GaIn2As3 in Cmcm, at 6 GPa
functional: WC
density of states N(E) averaged over approximately EF ± 0.4 eV: 0.468 states/eV per atom

Mg2Cu in P6222
functional: DFT-r2SCAN
density of states N(E) averaged over approximately EF ± 0.4 eV: 0.305 states/eV per atom

tetragonal RhIr5Al6 in No. 123
functional: DFT (LDA)
remark: doubtful
density of states N(E) averaged over approximately EF ± 0.4 eV: 0.249 states/eV per atom

MoTe2 in P21/m, -1% uniaxial strain along [010]
functional: rev-vdW-DF2
density of states N(E) averaged over approximately EF ± 0.4 eV: 0.379 states/eV per atom
strain-induced change in total energy: 0.574 meV per atom
uniaxial tensile stress (negative in compression): -0.662 GPa

ZrNbN2 in R-3m
functional: LDA (VWN)
density of states N(E) averaged over approximately EF ± 0.4 eV: 0.396 states/eV per atom

hexagonal Ta5Ge3 in No. 193, fixed Ta5Si3 cell
functional: DFT-PBEsol
remark: doubtful
density of states N(E) averaged over approximately EF ± 0.4 eV: 0.612 states/eV per atom

tetragonal NiMn in No. 123
functional: DFT-PBEsol
density of states N(E) averaged over approximately EF ± 0.4 eV: 0.956 states/eV per atom
highest spin magnetic moment among all atomic sites: 2.731 μB

tetragonal Eu3In2O5F2 in No. 139, fixed Ba3In2O5F2 cell
functional: LDA+U
remark: doubtful
density of states N(E) averaged over approximately EF ± 0.4 eV: 0.153 states/eV per atom
electron spin polarization in an energy window around EF: 80.91 %

trigonal Co4Cu3Al7 in No. 156, +1.6% uniaxial strain parallel to [11-20]
functional: DFT-PBE
density of states N(E) averaged over approximately EF ± 0.4 eV: 0.635 states/eV per atom
electron spin polarization in an energy window around EF: -31.48 %
highest spin magnetic moment among all atomic sites: 1.182 μB
strain-induced change in total energy: 1.356 meV per atom
uniaxial tensile stress (negative in compression): 2.009 GPa

Au3AlGa2S3Se3 in Cm
functional: DFT (LDA)
density of states N(E) averaged over approximately EF ± 0.4 eV: 0.214 states/eV per atom

monoclinic ScRh6C2S2 in No. 6, (100) in-plane biaxial strain of +3%, no out-of-plane cell relaxation
functional: DFT-PBEsol
density of states N(E) averaged over approximately EF ± 0.4 eV: 0.612 states/eV per atom
strain-induced change in total energy: 22.48 meV per atom
half-trace of the in-plane stress tensor (compression negative): 8.408 GPa

monoclinic HfTiV2O8 in No. 3, under 1.5 GPa
functional: DFT-PBEsol
density of states N(E) averaged over approximately EF ± 0.4 eV: 0.384 states/eV per atom
electron spin polarization in an energy window around EF: 93.22 %
highest spin magnetic moment among all atomic sites: 1.043 μB

monoclinic WMoSe2Te2 in No. 11, uniaxial strain ∥ [100]: +2.25%, transverse dimensions constant
functional: PBE+D3(BJ)
density of states N(E) averaged over approximately EF ± 0.4 eV: 0.339 states/eV per atom
strain-induced change in total energy: 5.942 meV per atom
uniaxial tensile stress (negative in compression): 3.762 GPa

orthorhombic HfTa3O8 in No. 65
functional: DFT-r2SCAN
remark: doubtful
density of states N(E) averaged over approximately EF ± 0.4 eV: 0.806 states/eV per atom

trigonal HfRu3Nb2N6 in No. 156
functional: DFT-PBEsol
density of states N(E) averaged over approximately EF ± 0.4 eV: 0.454 states/eV per atom

hexagonal Nb3AlC2 in No. 194, (0001) in-plane biaxial strain of +2%, no out-of-plane cell relaxation
functional: DFT-PBEsol
density of states N(E) averaged over approximately EF ± 0.4 eV: 0.346 states/eV per atom
strain-induced change in total energy: 16.54 meV per atom
half-trace of the in-plane stress tensor (compression negative): 9.579 GPa

HfTiTa2Nb2C6 in P3m1, +2.4% uniaxial strain along [0001], other dimensions held
functional: DFT (LDA)
density of states N(E) averaged over approximately EF ± 0.4 eV: 0.312 states/eV per atom
strain-induced change in total energy: 10.77 meV per atom
uniaxial tensile stress (negative in compression): 13.05 GPa

tetragonal CrC in No. 139, fixed CrN cell
functional: DFT (LDA)
density of states N(E) averaged over approximately EF ± 0.4 eV: 1.027 states/eV per atom
highest spin magnetic moment among all atomic sites: 0.002 μB

orthorhombic FeCoB in No. 38, uniaxial strain ∥ [100]: +3%, transverse dimensions constant
functional: DFT-PBE
density of states N(E) averaged over approximately EF ± 0.4 eV: 0.875 states/eV per atom
electron spin polarization in an energy window around EF: -39.84 %
highest spin magnetic moment among all atomic sites: 2.329 μB
strain-induced change in total energy: 8.812 meV per atom
uniaxial tensile stress (negative in compression): 10.47 GPa

Ti3W3C2N4 in P3m1, on the lattice of Ti3Cr3C2N4
functional: revPBE
remark: doubtful
density of states N(E) averaged over approximately EF ± 0.4 eV: 0.377 states/eV per atom

orthorhombic Zn6SeTe5 in No. 65
functional: DFT-r2SCAN
density of states N(E) averaged over approximately EF ± 0.4 eV: 0.402 states/eV per atom

monoclinic VSn3S6Se2 in No. 10
functional: DFT (LDA)
density of states N(E) averaged over approximately EF ± 0.4 eV: 0.371 states/eV per atom
electron spin polarization in an energy window around EF: 40.19 %
highest spin magnetic moment among all atomic sites: 0.822 μB

C14 Be2V in P63/mmc
functional: PW91
remark: doubtful
density of states N(E) averaged over approximately EF ± 0.4 eV: 0.694 states/eV per atom

4Hb-TaSe2 in P63/mmc
functional: DFT-PBEsol
density of states N(E) averaged over approximately EF ± 0.4 eV: 0.533 states/eV per atom